First-principles data

Within DFT (LDA), Se substituting for As in InB2P2As (P3m1) (1 in 4) (remark: doubtful: it includes the strain energy of another functional's geometry) is found to have a substitution energy of 1.08 eV.